First-principles data

Q: What does B2GP-PLYP-D3(BJ)//ωB97X-D3(BJ) give for the gas-phase electron-impact dissociative ionization NiCl₂(AsH₃) + e⁻ → AsH₃⁺ + NiCl₂ + 2e⁻ (remark: not checked against measurements)?
A: The reaction threshold energy from thermochemistry at 0 K is 10.35 eV.

Task: estimate the r2SCAN-D4//ωB97X-D3(BJ) result for the gas-phase dissociative ionization e⁻ + tBuNHNH2 → (CH3)3CNNH2⁺ + H + 2 e⁻ (parent molecule: tert-butylhydrazine).
Answer: reaction threshold energy from thermochemistry at 0 K 9.76 eV

Q: What does CCSD(T)//ωB97X-D3(BJ) give for dissociative ionization of gaseous ReO₂F₂ into ReOF₂ + O⁺ + 2 e⁻ by electron impact (remark: not checked against measurements; some of this molecule's thresholds have a large triples correction)?
A: The reaction threshold energy from thermochemistry at 0 K is 19.15 eV.

Task: estimate the B2GP-PLYP-D3(BJ)//ωB97X-D3(BJ) result for the gas-phase dissociative ionization e⁻ + Ti(NEtMe)4 → Ti(NEtMe)3⁺ (rearranged) + NEtMe + 2 e⁻ (remark: not checked against measurements).
Answer: reaction threshold energy from thermochemistry at 0 K 8.55 eV